## Ti-Pt compound Ti₅Pt₃ in P-4m2, no. 115, neutral Pt vacancy (14-fold site), platinum-rich, 32 atoms/cell
HSE06 results
remark: doubtful: it includes the strain energy of another functional's geometry
defect formation energy: 4.59 eV

## copper zinc gallium telluride (Cu₂ZnGaTe₄) in I-42m, no. 121, neutral Cu vacancy, relative to the pure elements, supercell of 32 atoms
HSE06 results
remark: doubtful: it includes the strain energy of another functional's geometry
defect formation energy: 1.42 eV

## Hf₆Ta₂C₅N₃ in Pm, no. 6, neutral Hf vacancy (site 6 of 6), relative to the pure elements, supercell of 32 atoms
r²SCAN results
defect formation energy: 6.05 eV

## sodium strontium tantalum oxide (NaSrTa₂O₆) in Cmmm, no. 65, neutral H interstitial defect, relative to the pure elements, supercell of 30 atoms
r²SCAN results
defect formation energy: 2.29 eV

## gold silicide (Au₆Si) in P4/mmm, no. 123, neutral N interstitial defect, silicon-rich, 28 atoms/cell
r2SCAN+D4 results
remark: doubtful
defect formation energy: 2.07 eV

## scandium ruthenium germanide (ScRu₂Ge₂) in I4/mmm, no. 139, neutral Ru vacancy, relative to the pure elements, supercell of 25 atoms
BEEF-vdW results
remark: doubtful: it includes the strain energy of another functional's geometry
defect formation energy: 0.69 eV

## Tl₂SeCl₂Br₄ in I4/m, no. 87, neutral Br-on-Cl antisite defect, relative to the pure elements, supercell of 36 atoms
PBEsol results
defect formation energy: 0.16 eV

## Pd-Zn compound PdZn₃ in C2/m, no. 12, neutral Zn vacancy (site 3 of 3), palladium-rich, 32 atoms/cell
WC results
remark: doubtful: it includes the strain energy of another functional's geometry
defect formation energy: 0.84 eV

## La₂H₂Cl₃I in P3m1, no. 156, neutral F interstitial defect, relative to the pure elements, supercell of 32 atoms
optPBE-vdW results
remark: doubtful: it includes the strain energy of another functional's geometry
defect formation energy: -1.62 eV

## In5GaP4Sb2 in C222, neutral In vacancy (site 1 of 3), 24-atom cell, from the pure elements
r2SCAN+SOC results
remark: doubtful
defect formation energy: 2.73 eV

## tantalum niobium tungsten carbide (TaNbW₂C₃) in R3m, no. 160, neutral W-on-Nb antisite defect, relative to the pure elements, supercell of 28 atoms
PET-MAD-S 1.6 (machine-learned potential) results
defect formation energy: 0.98 eV

## Zr4CuC2N in R-3m, neutral N-on-C antisite, 32-atom cell, from the pure elements
PBEsol results
remark: doubtful: the cells may differ in a second way, such as a distortion that only some of them made, so their differences needn't come from the stated change
defect formation energy: -2.10 eV